Simulation summary

Crystal  Space group  Method  Result
HfCoNiSi2  I-4m2  MACE-MPA-0 (machine-learned potential)  Hill shear modulus 86.34 GPa; VRH-averaged elastic modulus E 222.1 GPa; C11 265.8 GPa; C12 104.9 GPa; C13 136.8 GPa; C33 273.1 GPa
monoclinic Li2Ga2AlSn  Cm, no. 8  PET-OMat-S (machine-learned potential)  Hill shear modulus 17.82 GPa; VRH-averaged elastic modulus E 46.93 GPa; highest zone-center phonon frequency of the computed cell 289.0 cm^-1; Poisson's ratio ν_H in the Hill approximation 0.317; polycrystalline longitudinal elastic wave velocity v_l 3.986 km s⁻¹; shear sound speed (polycrystalline) 2.063 km s⁻¹
rhombohedral ScInO3  R3c, no. 161  DFT-PBEsol  Hill shear modulus 70.82 GPa; VRH-averaged elastic modulus E 187.4 GPa; C11 296.1 GPa; C12 155.0 GPa; C13 119.3 GPa
trigonal CoNiAsSb  P3m1, no. 156  SevenNet-l3i5 (machine-learned potential)  Hill shear modulus 32.58 GPa; VRH-averaged elastic modulus E 90.06 GPa; C11 160.5 GPa; C12 108.4 GPa; C13 102.6 GPa; C33 203.7 GPa
orthorhombic Au2In2SnSb  Amm2, no. 38  MACE-MPA-0 (machine-learned potential)  Hill shear modulus 9.27 GPa; VRH-averaged elastic modulus E 26.46 GPa; highest zone-center phonon frequency of the computed cell 128.5 cm^-1; E_mix (ref. AuInSn and AuInSb, both Amm2) -5.550 meV atom⁻¹; Poisson's ratio ν_H in the Hill approximation 0.427; polycrystalline longitudinal elastic wave velocity v_l 2.804 km s⁻¹
ScCrFeCoO6  R3  PET-OMat-S (machine-learned potential)  Hill shear modulus 90.91 GPa; VRH-averaged elastic modulus E 234.2 GPa; C11 313.7 GPa; C12 146.0 GPa; C13 124.1 GPa; C33 255.4 GPa
Ga5P3As2  R3m  MACE-MPA-0 (machine-learned potential)  Hill shear modulus 40.20 GPa; VRH-averaged elastic modulus E 102.5 GPa; C11 134.9 GPa; C12 49.44 GPa; C13 42.14 GPa; C33 143.7 GPa
hexagonal WSiC2  P6_3mc, no. 186  SevenNet-l3i5 (machine-learned potential)  Hill shear modulus 83.04 GPa; VRH-averaged elastic modulus E 227.5 GPa; C11 420.9 GPa; C12 209.3 GPa; C13 215.5 GPa; C33 508.9 GPa
Bi2SSeTe  R3m  SevenNet-l3i5+D3(BJ) (machine-learned potential)  Hill shear modulus 17.08 GPa; VRH-averaged elastic modulus E 44.42 GPa; C11 71.23 GPa; C12 29.68 GPa; C13 27.87 GPa; C33 38.42 GPa
trigonal In3GaSe2S2  P3m1, no. 156  PBE+D3(BJ)  Hill shear modulus 15.89 GPa; VRH-averaged elastic modulus E 40.24 GPa; C11 74.04 GPa; C12 23.28 GPa
hexagonal ZrCo6Si2Ge4  P-6m2, no. 187  PET-OMat-S (machine-learned potential)  Hill shear modulus 102.6 GPa; VRH-averaged elastic modulus E 258.3 GPa; highest zone-center phonon frequency of the computed cell 392.8 cm^-1; E_mix (ref. ZrCo6Ge6 and ZrCo6Si6, both P6/mmm) -0.229 meV atom⁻¹; Poisson's ratio ν_H in the Hill approximation 0.258; polycrystalline longitudinal elastic wave velocity v_l 6.327 km s⁻¹
tetragonal Fe3Co2Ni  P4/mmm, no. 123  EAM (force field)  Hill shear modulus 58.98 GPa; VRH-averaged elastic modulus E 158.2 GPa; C11 191.2 GPa; C12 153.3 GPa; C13 153.7 GPa; C33 191.9 GPa
cubic Cd4Se3S  P-43m, no. 215  DFT-PBE  Hill shear modulus 14.79 GPa; VRH-averaged elastic modulus E 40.33 GPa; E_mix (ref. CdSe and CdS, both F-43m) 4.007 meV atom⁻¹; Poisson's ratio ν_H in the Hill approximation 0.363; polycrystalline longitudinal elastic wave velocity v_l 3.657 km s⁻¹; shear sound speed (polycrystalline) 1.695 km s⁻¹
monoclinic InGaSc2Al2N6  Cm, no. 8  PET-OMat-S (machine-learned potential)  Hill shear modulus 67.95 GPa; VRH-averaged elastic modulus E 177.3 GPa; highest zone-center phonon frequency of the computed cell 700.9 cm^-1; Poisson's ratio ν_H in the Hill approximation 0.304; polycrystalline longitudinal elastic wave velocity v_l 7.406 km s⁻¹; shear sound speed (polycrystalline) 3.926 km s⁻¹
monoclinic SnSiGe2O8  P2, no. 3  rigid-ion Morse (force field)  Hill shear modulus 103.0 GPa; VRH-averaged elastic modulus E 264.4 GPa; highest zone-center phonon frequency of the computed cell 933.9 cm^-1; Poisson's ratio ν_H in the Hill approximation 0.283; polycrystalline longitudinal elastic wave velocity v_l 7.588 km s⁻¹; shear sound speed (polycrystalline) 4.173 km s⁻¹
orthorhombic GaAlN2  Pmn2_1, no. 31  DFT-PBE  Hill shear modulus 112.5 GPa; VRH-averaged elastic modulus E 280.0 GPa; Poisson's ratio ν_H in the Hill approximation 0.245; Vickers hardness H_V from an empirical formula 16.98 GPa; polycrystalline longitudinal elastic wave velocity v_l 8.482 km s⁻¹; shear sound speed (polycrystalline) 4.930 km s⁻¹
Ga2S3  R-3c  DFT-PBE  Hill shear modulus 26.83 GPa; VRH-averaged elastic modulus E 72.72 GPa; C11 137.5 GPa; C12 76.77 GPa; C13 45.81 GPa; C33 144.1 GPa
LaMn2Ir2As12  C2/m  PET-OMat-S (machine-learned potential)  Hill shear modulus 95.30 GPa; VRH-averaged elastic modulus E 225.7 GPa
orthorhombic CdMg3O4  Amm2, no. 38  MACE-MPA-0+D3(BJ) (machine-learned potential)  Hill shear modulus 29.13 GPa; VRH-averaged elastic modulus E 79.57 GPa; highest zone-center phonon frequency of the computed cell 587.0 cm^-1; Poisson's ratio ν_H in the Hill approximation 0.366; polycrystalline longitudinal elastic wave velocity v_l 6.002 km s⁻¹; shear sound speed (polycrystalline) 2.761 km s⁻¹
orthorhombic CoNiCu  Imm2, no. 44  EAM (force field)  Hill shear modulus 71.30 GPa; VRH-averaged elastic modulus E 186.5 GPa; Poisson's ratio ν_H in the Hill approximation 0.308; polycrystalline longitudinal elastic wave velocity v_l 5.373 km s⁻¹; shear sound speed (polycrystalline) 2.829 km s⁻¹; Debye characteristic temperature from elastic data 420.2 K
rhombohedral lithium thiogallate  R3m, no. 160  PBE+D3(BJ)  Hill shear modulus 19.25 GPa; VRH-averaged elastic modulus E 50.89 GPa; C11 91.73 GPa; C12 41.29 GPa
trigonal GeSi5C5Sn  P3m1, no. 156  MACE-MPA-0 (machine-learned potential)  Hill shear modulus 75.99 GPa; VRH-averaged elastic modulus E 194.5 GPa; C11 247.2 GPa; C12 72.74 GPa; C13 103.2 GPa; C33 283.7 GPa
monoclinic RuPt2RhNi2  C2, no. 5  SevenNet-0 (machine-learned potential)  Hill shear modulus 58.11 GPa; VRH-averaged elastic modulus E 162.1 GPa; highest zone-center phonon frequency of the computed cell 228.3 cm^-1; E_mix (ref. RuRh3Ni2 and RuPt3Ni2, both C2/m) -10.42 meV atom⁻¹; Poisson's ratio ν_H in the Hill approximation 0.394; polycrystalline longitudinal elastic wave velocity v_l 4.790 km s⁻¹
monoclinic In3GaSb3N  Pm, no. 6  PET-OMat-S (machine-learned potential)  Hill shear modulus 17.54 GPa; VRH-averaged elastic modulus E 46.46 GPa; highest zone-center phonon frequency of the computed cell 492.5 cm^-1; E_mix (ref. In3GaN4 and In3GaSb4, both Pm) 152.7 meV atom⁻¹